Calculated properties

Within r2SCAN, the (100) surface of Au8Al in C2/m (8.8 Å film) (remark: doubtful) is found to have a density of states within about 0.2 eV of the Fermi level of 0.306 states/eV per atom.

The (100) surface of MgTaRh2 in I4/mmm (6.3 Å film) was studied in HSE06, where its density of states within about 0.2 eV of the Fermi level equals 0.722 states/eV per atom.